Calculated properties

Ca6AlPbO2 (space group Fm-3m) was studied in LAK, where its density of states within about 0.4 eV of the Fermi energy equals 0.456 states/eV per atom.
Zr2GaN (space group Cm) was studied in r2SCAN meta-GGA, where its density of states within about 0.4 eV of the Fermi energy equals 0.366 states/eV per atom and its highest zone-center phonon frequency of the computed cell equals 519.1 cm^-1.